Simulation summary

When the reaction Cl* + H* → HCl(g) (recombinative desorption) with one atom from each of two neighbouring top atoms that aren't dimerised (SiH-Cl and SiH-H) on otherwise H-covered Si(001)-2×1 (2.36 nm² cell) is calculated with HSE06-D3(BJ)//r²SCAN+rVV10 (remark: r2SCAN+rVV10 missed its lab check on barriers; a lower path may exist), the activation barrier is 2.18 eV and the reverse barrier (from the adsorbed products) is 1.42 eV.

We ran RPBE//r²SCAN+rVV10 on the reaction O-AlEt2* + NH2 → O-AlEt(CH2CH2)* + NH3 (hydrogen abstraction by a radical; following O-H* + AlEt3 → O-AlEt2* + C2H6; the grafted Al is bonded to one O and one OH of the surface) on α-cristobalite SiO2(101) with a single-silanol surface concentration of 4.9 × 10¹⁴ cm⁻² (1.63 nm² surface cell) (remark: not checked against measurements; depends by tenths of an eV on whether the radical is hydrogen-bonded; depends on whether the radical takes a hydrogen bond) and found that its activation barrier (from the adsorbed state) is 0.16 eV, its transition-state energy (relative to the separated reactants) is -0.16 eV, its reverse barrier (from the adsorbed products) is 0.85 eV and its overall barrier (largest rise from any state to a later one, desorption included) is 0.46 eV.

We ran HSE06-D3(BJ)//r²SCAN+rVV10 on the etch step (*Si)GeF3 + HF(g) → *SiH + GeF4(g) (HF breaking the last Ge-Si back bond; once the site has reacted with 2 HF) on Si0.5Ge0.5(100)-(2×1), with one H on each dimer atom (at a site where one Ge atom starts bonded to F at 1.72, F at 1.74, F at 1.74, Si at 2.39 Å, 1.22 nm² cell) (remark: r2SCAN+rVV10 missed its lab check on barriers; a lower path may exist; one random arrangement of the alloy) and found that its activation barrier (from the adsorbed state) is 2.21 eV, its transition-state energy (relative to the separated reactants) is 1.87 eV and its reverse barrier (from the adsorbed products) is 1.83 eV.